DFT results

Ho3Ni6Si2 in Im-3m, no. 229
functional: r2SCAN meta-GGA
formation energy: -0.68 eV/atom